DFT results

compound  space group  case  theory  remark  isotropic hyperfine parameter a(⁶⁹Ga) [MHz]  anisotropic part (A∥ − a_iso)/2 of the ⁶⁹Ga hyperfine interaction [MHz]
monoclinic gallium oxide  -  v_Ga center, charge -2, spin 1/2, on the Ga site with 4 O at a mean 1.84 Å, about Cs symmetry, nucleus: Ga with 6 O at 1.91 to 2.11 Å, 1.98 Å from the atom with the most spin, mean of 2 alike  PBEsol on HSE06 geometries  the state is in doubt; the isotropic part lacks core polarization  -90.9  -0.35
wurtzite gallium nitride  -  Na_Ga center, charge 0, spin 1, about Cs symmetry, nucleus: Ga with 4 N at 1.93 to 1.96 Å, 1.96 Å from the atom with the most spin, mean of 2 alike  r2SCAN on HSE06 geometries  the isotropic part lacks core polarization; in a test radical the isotropic part was over 25% off the all-electron value  -46.7  1.10
cubic gallium phosphide  -  v_Ga center, charge 0, spin 3/2, about Td symmetry, nucleus: Ga with 4 P at 2.36 Å, 4.58 Å from the atom with the most spin, mean of 12 alike  DD-PBE0 on HSE06 geometries  the isotropic part lacks core polarization  -3.23  -0.10
InGaZnO4  P2/m  vanadium (V, which isn't a vacancy) on Ga's site, Ga and Zn ordered in rows, charge +1, spin 1/2, about Cs symmetry, nucleus: Ga with 4 O at 1.85 to 1.87 Å, 3.23 Å from the atom with the most spin  r2SCAN on HSE06 geometries  the isotropic part lacks core polarization; in a test radical the isotropic part was over 25% off the all-electron value  2.73  0.47
zincblende gallium arsenide  F-43m, #216  P_Ga center, charge +1, spin 1/2, about C3v symmetry, nucleus: Ga with 4 As at 2.45 to 2.46 Å, 6.16 Å from the atom with the most spin, mean of 6 alike  DD-PBE0 on HSE06 geometries  the isotropic part lacks core polarization  51.1  1.39